clean Ru(0001), reaction HfCp(NMe2)3 → Hf(C5H5)(NMe2)2* + NMe2* (HfCp(NMe2)3 = (cyclopentadienyl)tris(dimethylamido)hafnium) at a full inhibitor layer of butyl(dimethylamino)dimethylsilane (bound by SiMe2(nBu)(NMe2) → SiC8H20N* + ½ H2; 1.9 per nm²), 1.57 nm² surface unit cell; rev-vdW-DF2//r2SCAN+rVV10 (remark: not checked against measurements; the inhibitors move aside, over an unknown barrier); ETS relative to the separated reactants: 2.14 eV; activation barrier relative to the adsorbed state: 2.81 eV; ΔETS, inhibited minus uninhibited surface, each at its best site: 3.92 eV
clean Ir(111), reaction [C5H14NSi]* + Hf(NMe2)4 → NMe2* + [C5H14NSi]Hf(NMe2)3* (Hf(NMe2)4 = tetrakis(dimethylamido)hafnium) at a full inhibitor layer of (dimethylamino)trimethylsilane (bound by SiMe3(NMe2) → SiC5H14N* + ½ H2; 1.9 per nm²), 1.59 nm² surface unit cell; optB88-vdW//r2SCAN+rVV10 (remark: not checked against measurements); ETS relative to the separated reactants: 1.10 eV; activation barrier relative to the adsorbed state: 2.13 eV; reaction energy from the separated reactants to the adsorbed products: 0.53 eV
amorphous Al₂O₃ with 7.2 OH/nm², reaction O-[C3H9Si]* + MoO2(acac)2 → O-MoO(acac)2(O[C3H9Si])* (MoO2(acac)2 = bis(acetylacetonato)dioxomolybdenum) at a full inhibitor layer of (dimethylamino)trimethylsilane (bound by SiMe3(NMe2) + H* → SiC3H9* + C2H7N; 2.7 per nm²), 1.11 nm² surface unit cell; ωB97M-V//r2SCAN+rVV10 (remark: not checked against measurements; one patch of a glass that a learned potential made; the slab has a lower form); ETS relative to the separated reactants: 0.86 eV; activation barrier relative to the adsorbed state: 1.85 eV; reaction energy from the separated reactants to the adsorbed products: 0.18 eV
disordered RuO₂ adlayer on Ru(0001) with surface OH coverage of 3.8 per nm² (model of native RuOx on Ru), reaction O-H* + Ru(EtCp)2 → O-Ru(EtCp)* + EtCpH (Ru(EtCp)2 = bis(ethylcyclopentadienyl)ruthenium) at a full inhibitor layer of bis(dimethylamino)dimethylsilane (bound by SiMe2(NMe2)2 + H* → SiC4H12N* + C2H7N; 1.9 per nm²), 1.57 nm² surface unit cell; optB88-vdW//r2SCAN+rVV10 (remark: not checked against measurements; a spectator ligand has slipped on or left its metal; its electronic state is in doubt; one patch of a glass that a learned potential made); ETS relative to the separated reactants: 1.55 eV; activation barrier relative to the adsorbed state: 2.56 eV; ΔETS, inhibited minus uninhibited surface, each at its best site: 1.46 eV; reaction energy from the separated reactants to the adsorbed products: 1.64 eV
TiN(100) (clean surface), reaction RuCpEt(CO)2 → Ru(C5H5)Et(CO)* + CO* (RuCpEt(CO)2 = dicarbonyl(cyclopentadienyl)(ethyl)ruthenium) at a full inhibitor layer of bis(dimethylamino)dimethylsilane (bound by SiMe2(NMe2)2 → SiC4H12N* + C2H6N*; 1.1 per nm²), less one molecule per cell,, 1.78 nm² surface unit cell; r2SCAN+rVV10 (remark: not checked against measurements; an unconfirmed saddle; other bonds change too); ETS relative to the separated reactants: -0.66 eV; activation barrier relative to the adsorbed state: 0.43 eV; ΔETS, inhibited minus uninhibited surface, each at its best site: -0.04 eV
bare W(110), reaction MoF6 → MoF5* + F* at a full inhibitor layer of (dimethylamino)trimethylsilane (bound by SiMe3(NMe2) → SiC5H14N* + ½ H2; 2.0 per nm²), 1.48 nm² cell; rev-vdW-DF2//r2SCAN+rVV10 (remark: not checked against measurements; an unconfirmed saddle; the inhibitors move aside, over an unknown barrier); ETS relative to the separated reactants: -2.91 eV; ΔETS, inhibited minus uninhibited surface, each at its best site: -0.30 eV
bare Mo(110), reaction C2F3O* + H2 → C2HF3O + H* at a full inhibitor layer of CF3COOH (bound by CF3COOH → C2OF3* + O* + ½ H2; 3.9 per nm²), 1.54 nm² cell; rev-vdW-DF2//r2SCAN+rVV10 (remark: r2SCAN+rVV10 missed its lab check on layers' densities and losses; a lower path may exist); ETS relative to the separated reactants: 0.24 eV; highest barrier measured from an on-path minimum: 0.08 eV
OH-terminated wurtzite ZnO(0001) with a bridging hydroxyl density of 5.6 nm⁻², reaction MoO2Cl2 → MoO2Cl* + Cl* at a full inhibitor layer of (dimethylamino)trimethylsilane (bound by SiMe3(NMe2) + H* → SiC3H9* + C2H7N; 2.8 per nm²), less one molecule per cell,, 1.44 nm² surface unit cell; HSE06-D3(BJ)//r2SCAN+rVV10 (remark: not checked against measurements; the polar slab has an unscreened field); ETS relative to the separated reactants: -2.12 eV; activation barrier relative to the adsorbed state: 0.44 eV; ΔETS, inhibited minus uninhibited surface, each at its best site: 1.54 eV; reaction energy from the separated reactants to the adsorbed products: -2.94 eV
amorphous HfO2 with 6.7 OH per nm², reaction O-H* + Hf(OiPr)4 → O-Hf(OiPr)3* + iPrOH (Hf(OiPr)4 = tetraisopropoxohafnium) at a full inhibitor layer of bis(dimethylamino)dimethylsilane (bound by SiMe2(NMe2)2 + H* → SiC4H12N* + C2H7N; 1.7 per nm²), less one molecule per cell,, 1.19 nm² cell; HSE06-D3(BJ)//r2SCAN+rVV10 (remark: not checked against measurements; one patch of a glass that a learned potential made); ETS relative to the separated reactants: -1.64 eV; ΔETS, inhibited minus uninhibited surface, each at its best site: 1.06 eV; reaction energy from the separated reactants to the adsorbed products: -2.31 eV; reaction energy from the separated reactants to the separated products: -1.61 eV
amorphous SiO₂ with 4.1 OH/nm², reaction O-H* + CoCp(CO)2 → O-Co(CO)2* + CpH (CoCp(CO)2 = dicarbonyl(cyclopentadienyl)cobalt) at a full inhibitor layer of bis(dimethylamino)dimethylsilane (bound by SiMe2(NMe2)2 + H* → SiC4H12N* + C2H7N; 2.1 per nm²), less one molecule per cell,, 1.45 nm² surface unit cell; r2SCAN+rVV10 (remark: not checked against measurements; one patch of a glass that a learned potential made; the reference layer relaxed to a lower form; the slab has a lower form); ETS relative to the separated reactants: 1.48 eV; activation barrier relative to the adsorbed state: 2.15 eV; ΔETS, inhibited minus uninhibited surface, each at its best site: 0.36 eV; reaction energy from the separated reactants to the adsorbed products: 0.51 eV; reaction energy from the separated reactants to the separated products: 1.21 eV
AlN(0001), with NH2 on three in four of the top Al atoms and NH3 on the rest, carrying the product of N-H* + MoO2(acac)2 → N-MoO(OH)(acac)2*, reaction MoO(OH)(acac)2* + H2 → MoHO(acac)2* + H2O, 1.00 nm² cell; optB88-vdW//r2SCAN+rVV10 (remark: not checked against measurements; the polar slab has an unscreened field; the precursor's own reaction is doubtful; the reference surface relaxed to a lower form); ETS relative to the separated reactants: 1.69 eV; reaction energy from the separated reactants to the adsorbed products: 0.23 eV; reaction energy from the separated reactants to the separated products: 0.86 eV; byproduct desorption energy, E_des: 0.63 eV
clean Cu(111), reaction C2F3O2* + H2O → CF3COOH + OH* at a full inhibitor layer of CF3COOH (bound by CF3COOH → C2O2F3* + ½ H2; 6.1 per nm²), 1.48 nm² surface unit cell; RPBE//r2SCAN+rVV10 (remark: r2SCAN+rVV10 missed its lab check on layers' densities and losses); ETS relative to the separated reactants: 0.83 eV; reaction energy from the separated reactants to the adsorbed products: 0.63 eV; reaction energy from the separated reactants to the separated products: -0.53 eV; byproduct desorption energy, E_des: -1.15 eV
bare Co(0001), reaction [C4H10O3P]* + Ru(tmm)(CO)3 → [C4H10O3P]Ru(tmm)(CO)2* + CO (Ru(tmm)(CO)3 = tricarbonyl(trimethylenemethane)ruthenium) at a full inhibitor layer of butylphosphonic acid (bound by BuPO3H2 → PC4H10O3* + ½ H2; 5.4 per nm²), 1.47 nm² cell; optB88-vdW//r2SCAN+rVV10 (remark: not checked against measurements; a structure isn't fully relaxed; from a constrained structure, not a true saddle); ETS relative to the separated reactants: 6.38 eV; activation barrier relative to the adsorbed state: 6.83 eV
bare cubic TaN(100), distorted, reaction Ta(NMe2)5 → Ta(NMe2)4* + NMe2* (Ta(NMe2)5 = pentakis(dimethylamido)tantalum) at a full inhibitor layer of aniline (bound by aniline → C6H6N* + ½ H2; 3.9 per nm²), 1.54 nm² surface unit cell; rev-vdW-DF2//r2SCAN+rVV10 (remark: not checked against measurements; a structure isn't fully relaxed; from a constrained structure, not a true saddle; its electronic state is in doubt; the ideal slab's distortion is peculiar to this cell); ETS relative to the separated reactants: 6.10 eV; activation barrier relative to the adsorbed state: 6.70 eV; ΔETS, inhibited minus uninhibited surface, each at its best site: 8.11 eV
NiAl(110) (clean surface), reaction Hf(NMe2)4 → Hf(NMe2)3* + NMe2* (Hf(NMe2)4 = tetrakis(dimethylamido)hafnium) at a full inhibitor layer of butanethiol (bound by BuSH → C4H9S* + ½ H2; 6.5 per nm²), less one molecule per cell,, 0.92 nm² surface unit cell; rev-vdW-DF2//r2SCAN+rVV10 (remark: not checked against measurements; a lower path may exist; a surface atom is drawn up, over an unknown barrier; an inhibitor lifts off the surface, over an unknown barrier; an unconfirmed saddle; includes a rearrangement of the surface; the inhibitors move aside, over an unknown barrier; the reference layer relaxed to a lower form); ETS relative to the separated reactants: 1.85 eV; activation barrier relative to the adsorbed state: 2.59 eV; ΔETS, inhibited minus uninhibited surface, each at its best site: 3.26 eV
wurtzite CoO(0001) with 5.7 bridging OH per nm² (a model of cobalt's native oxide), reaction [C4H9O3P]* + Ru(tmm)(CO)3 → [C4H9O3P]Ru(tmm)(CO)2* + CO (Ru(tmm)(CO)3 = tricarbonyl(trimethylenemethane)ruthenium) at a full inhibitor layer of butylphosphonic acid (bound by BuPO3H2 → PC4H10O3* + H*; 2.8 per nm²), less one molecule per cell,, 1.40 nm² cell; rev-vdW-DF2//r2SCAN+rVV10 (remark: not checked against measurements; an unconfirmed saddle; this method nearly closes the oxide's gap); ETS relative to the separated reactants: 1.09 eV; activation barrier relative to the adsorbed state: 1.92 eV
Si₀.₅Ge₀.₅(100) with OH on each dimer's Si and H on its Ge, on alternate sides of the row, reaction Ge-H* + MoO2Cl2 → Ge-MoO2Cl* + HCl, 1.22 nm² surface unit cell; optB88-vdW//r2SCAN+rVV10 (remark: r2SCAN+rVV10 missed its lab check on barriers; a lower path may exist; one random arrangement of the alloy); ETS relative to the separated reactants: 0.20 eV
amorphous Si₃N₄ with 4.3×10¹⁴ cm⁻² NH₂ and 4.3×10¹⁴ cm⁻² NH, reaction N-H* + Hf(NMe2)4 → N-Hf(NMe2)3* + HNMe2 (Hf(NMe2)4 = tetrakis(dimethylamido)hafnium) at a full inhibitor layer of 1,2-ethanedithiol (bound by ethanedithiol + NH2* → C2H5S2* + NH3; 3.4 per nm²), less one molecule per cell,, 1.16 nm² surface unit cell; r2SCAN+rVV10 (remark: not checked against measurements; its edge-sharing tetrahedra may be unusually reactive; one patch of a glass that a learned potential made; the reference layer relaxed to a lower form; the slab has a lower form); ETS relative to the separated reactants: 1.07 eV; activation barrier relative to the adsorbed state: 2.04 eV; ΔETS, inhibited minus uninhibited surface, each at its best site: 1.98 eV; reaction energy from the separated reactants to the adsorbed products: -0.25 eV; reaction energy from the separated reactants to the separated products: 0.14 eV
amorphous InGaZnO₄ with 6.9 OH/nm², reaction Ru(tmm)(CO)3 → Ru(tmm)(CO)2* + CO (Ru(tmm)(CO)3 = tricarbonyl(trimethylenemethane)ruthenium) at a full inhibitor layer of aniline (bound by aniline + OH* → C6H6N* + H2O; 4.3 per nm²), 1.16 nm² surface unit cell; optB88-vdW//r2SCAN+rVV10 (remark: not checked against measurements; from a constrained structure, not a true saddle; one patch of a glass that a learned potential made; the slab has a lower form); ETS relative to the separated reactants: 3.70 eV; activation barrier relative to the adsorbed state: 4.43 eV; ΔETS, inhibited minus uninhibited surface, each at its best site: 3.13 eV
hydroxylated hexagonal La₂O₃(0001) (10.0 OH/nm²), reaction O-H* + MoO2Cl2 → O-MoOCl2(OH)*, 1.20 nm² surface unit cell; ωB97M-V//r2SCAN+rVV10 (remark: r2SCAN+rVV10 missed its lab check on barriers; a higher saddle may lie on the way; other bonds change too; the saddle may be that of another motion; the slab has a lower form; the surface has many forms, and lower ones may exist); ETS relative to the separated reactants: -2.17 eV
Si(100)-2×1 fully covered by H–Si–Si–NH₂ dimers with the same orientation along the row, reaction Si-H* + Hf(MeCp)2Me(OMe) → Si-Hf(MeCp)2(OMe)* + CH4 (Hf(MeCp)2Me(OMe) = methoxo(methyl)bis(methylcyclopentadienyl)hafnium), 1.18 nm² surface unit cell; rev-vdW-DF2//r2SCAN+rVV10 (remark: r2SCAN+rVV10 missed its lab check on barriers); ETS relative to the separated reactants: 0.75 eV
amorphous Ta2O5 with 4.7 OH per nm², carrying the product of O-H* + Ru(EtCp)(dmpd) → O-Ru(EtCp)* + Hdmpd, reaction Ru(EtCp)* + H2 → RuH* + EtCpH, 1.27 nm² cell; r2SCAN+rVV10 (remark: not checked against measurements; from a constrained structure, not a true saddle; one patch of a glass that a learned potential made; the precursor's own reaction is doubtful; the slab has a lower form); ETS relative to the separated reactants: 0.31 eV
m-ZrO₂(1̄11) hydroxylated with 4.5 bridging OH nm⁻², reaction Zr(NMe2)4 → Zr(NMe2)3* + NMe2* (Zr(NMe2)4 = tetrakis(dimethylamido)zirconium) at a full inhibitor layer of aniline (bound by aniline + OH* → C6H6N* + H2O; 2.3 per nm²), less one molecule per cell,, 1.33 nm² surface unit cell; rev-vdW-DF2//r2SCAN+rVV10 (remark: not checked against measurements); ETS relative to the separated reactants: -1.22 eV; activation barrier relative to the adsorbed state: 0.37 eV; ΔETS, inhibited minus uninhibited surface, each at its best site: -0.17 eV
clean C54-TiSi₂(001), reaction C5H7O2* + H2O → Hacac + OH* at a full inhibitor layer of acetylacetone (enol) (bound by Hacac → C5H7O2* + H*; 2.6 per nm²), 1.57 nm² surface unit cell; rev-vdW-DF2//r2SCAN+rVV10 (remark: r2SCAN+rVV10 missed its lab check on layers' densities and losses; the slab has a lower form); ETS relative to the separated reactants: 0.10 eV; reaction energy from the separated reactants to the separated products: 1.33 eV